First-principles data

Compound & Symmetry & Functional & Result \\
\hline
Al3GaO6 & Cm & SevenNet-0 (machine-learned potential) & maximum zone-centre phonon frequency ω_max of the modelled cell 777.1 cm-1; E_mix (ref. Ga2O3 and Al2O3, both C2/m) 4.819 meV atom⁻¹ \\
SnSi4Ge2C3 & Imm2 & GFN1-xTB (tight binding) & maximum zone-centre phonon frequency ω_max of the modelled cell 770.5 cm-1; E_mix (ref. SnSi4Ge5 and SnSi4C5, both Imm2) 156.0 meV atom⁻¹ \\
Si5C3 & P-43m & GGA-PBEsol & maximum zone-centre phonon frequency ω_max of the modelled cell 666.5 cm-1 \\
TaP & Fdd2 & GGA-PBE & maximum zone-centre phonon frequency ω_max of the modelled cell 406.7 cm-1 \\
NaCl-type lithium bromide & - & r²SCAN & maximum zone-centre phonon frequency ω_max of the modelled cell 191.3 cm-1 \\
zirconium orthogermanate & Pmn2_1 & MACE-MPA-0 (machine-learned potential) & maximum zone-centre phonon frequency ω_max of the modelled cell 926.1 cm-1 \\
Cs2SnPbCl3Br3 & Pm & PET-MAD-S 1.6 (machine-learned potential) & maximum zone-centre phonon frequency ω_max of the modelled cell 232.7 cm-1; E_mix (ref. Cs2Pb2Cl3Br3 and Cs2Sn2Cl3Br3, both Amm2) 2.623 meV atom⁻¹ \\
Ge5C3 & P-43m & optB88-vdW & maximum zone-centre phonon frequency ω_max of the modelled cell 575.3 cm-1 \\
ordered In0.5Al0.25Ga0.25N & Pm & GFN1-xTB (tight binding) & maximum zone-centre phonon frequency ω_max of the modelled cell 495.8 cm-1 \\
HfSi2N4 & Cc & GGA-PBE & maximum zone-centre phonon frequency ω_max of the modelled cell 994.1 cm-1 \\
ordered Zr0.5Ti0.5Sn0.5Si0.5O4 & I-4m2 & rigid-ion Morse (force field) & maximum zone-centre phonon frequency ω_max of the modelled cell 1057 cm-1 \\
Li2VCoP2 & P-4m2 & SevenNet-l3i5 (machine-learned potential) & maximum zone-centre phonon frequency ω_max of the modelled cell 401.8 cm-1 \\
ordered Sc0.5Al0.5N & P-4m2 & GGA-PBEsol & maximum zone-centre phonon frequency ω_max of the modelled cell 660.8 cm-1; E_mix (ref. AlN and ScN, both F-43m) 100.8 meV atom⁻¹ \\
MgZnO2 & P4/mmm & GGA-PBEsol & maximum zone-centre phonon frequency ω_max of the modelled cell 498.6 cm-1; E_mix (ref. MgO and ZnO, both Fm-3m) -8.220 meV atom⁻¹ \\
zinc-blende SiGe & F-43m & GFN1-xTB (tight binding) & maximum zone-centre phonon frequency ω_max of the modelled cell 332.6 cm-1; ΔE_mix vs. Fd-3m Ge and Fd-3m Si -50.91 meV atom⁻¹ \\
ordered Sn0.25Ge0.75 & P3m1 & PET-OMat-S (machine-learned potential) & maximum zone-centre phonon frequency ω_max of the modelled cell 250.3 cm-1 \\